Simulation summary

HSE06 on r2SCAN geometries gives an O atom (bonded to 2 Ga and 2 Zn at 1.82 to 2.09 Å) in a-InGaZnO4 (low density, 5.53 g/cc) (sample 3, generated by quenching, no defect introduced) (remark: such values missed their lab check; a learned potential made the glass; the sign means little, as η is near 1) a NQCC C_Q for ¹⁷O of -2.81 MHz.